Task: estimate the r2SCAN+rVV10//rev-vdW-DF2 result for SiHCl3 adsorbed on the Mo(110) surface (remark: the same calculation in rev-vdW-DF2 missed its lab check on binding energies; some starts fell apart, so it may be short-lived).
Answer: harmonic free energy of adsorption at 10 Pa (200 °C) 0.47 eV, harmonic free energy of adsorption at 10 Pa (300 °C) 0.71 eV and harmonic free energy of adsorption at 10 Pa (400 °C) 0.95 eV

Task: estimate the r2SCAN+rVV10//rev-vdW-DF2 result for CH3NC(CH3)NCH2 adsorbed on Ru(0001) (remark: the same calculation in rev-vdW-DF2 missed its lab check on binding energies).
Answer: harmonic free energy of adsorption at 10 Pa (200 °C) -2.28 eV, harmonic free energy of adsorption at 10 Pa (300 °C) -1.98 eV and harmonic free energy of adsorption at 10 Pa (400 °C) -1.69 eV

Q: What does rev-vdW-DF2 give for N2 adsorbed on the Ir(211) surface (remark: this method missed its lab check on binding energies)?
A: The harmonic free energy of adsorption at 10 Pa (200 °C) is 0.11 eV, the harmonic free energy of adsorption at 10 Pa (300 °C) is 0.33 eV and the harmonic free energy of adsorption at 10 Pa (400 °C) is 0.55 eV.

Task: estimate the RPBE//rev-vdW-DF2 result for O2 surface species on an MoSi2(112) slab (tetragonal, Si-terminated) (remark: the same calculation in rev-vdW-DF2 missed its lab check on binding energies; the surface itself rearranges; some starts fell apart, so it may be short-lived).
Answer: harmonic free energy of adsorption at 10 Pa (200 °C) -0.45 eV, harmonic free energy of adsorption at 10 Pa (300 °C) -0.20 eV and harmonic free energy of adsorption at 10 Pa (400 °C) 0.04 eV

Q: What does rev-vdW-DF2 give for surface-bound I atom on Al-terminated Al3Ta(110) (remark: this method missed its lab check on binding energies)?
A: The harmonic free energy of adsorption at 10 Pa (200 °C) is -1.92 eV, the harmonic free energy of adsorption at 10 Pa (300 °C) is -1.72 eV and the harmonic free energy of adsorption at 10 Pa (400 °C) is -1.51 eV.

Q: What does rev-vdW-DF2 give for BH2N(C(CH3)(NCH3))(CH3)* on Rh(111) (remark: this method missed its lab check on binding energies)?
A: The harmonic free energy of adsorption at 10 Pa (200 °C) is -1.34 eV, the harmonic free energy of adsorption at 10 Pa (300 °C) is -1.02 eV and the harmonic free energy of adsorption at 10 Pa (400 °C) is -0.71 eV.

Task: estimate the r2SCAN+rVV10//rev-vdW-DF2 result for H2O* on the Si-terminated RhSi(011) surface (MnP structure type, axes b < a < c) (remark: the same calculation in rev-vdW-DF2 missed its lab check on binding energies).
Answer: harmonic free energy of adsorption at 10 Pa (200 °C) 0.34 eV, harmonic free energy of adsorption at 10 Pa (300 °C) 0.56 eV and harmonic free energy of adsorption at 10 Pa (400 °C) 0.77 eV

Task: estimate the r2SCAN+rVV10//rev-vdW-DF2 result for SiCl2* on Si-terminated TiSi2(021) (C49 phase, cell with a < c < b) (remark: the same calculation in rev-vdW-DF2 missed its lab check on binding energies).
Answer: harmonic free energy of adsorption at 10 Pa (200 °C) -1.22 eV, harmonic free energy of adsorption at 10 Pa (300 °C) -0.97 eV and harmonic free energy of adsorption at 10 Pa (400 °C) -0.71 eV

Q: What does optB88-vdW//rev-vdW-DF2 give for CH3CHCH2 adsorbed on Co/Si-terminated CoSi2(110) (remark: the same calculation in rev-vdW-DF2 missed its lab check on binding energies)?
A: The harmonic free energy of adsorption at 10 Pa (200 °C) is -0.09 eV, the harmonic free energy of adsorption at 10 Pa (300 °C) is 0.19 eV and the harmonic free energy of adsorption at 10 Pa (400 °C) is 0.46 eV.

Q: What does r2SCAN+rVV10//rev-vdW-DF2 give for surface-bound CO2 on silicon-terminated Mo3Si(110) (remark: the same calculation in rev-vdW-DF2 missed its lab check on binding energies)?
A: The harmonic free energy of adsorption at 10 Pa (200 °C) is 0.72 eV, the harmonic free energy of adsorption at 10 Pa (300 °C) is 0.97 eV and the harmonic free energy of adsorption at 10 Pa (400 °C) is 1.22 eV.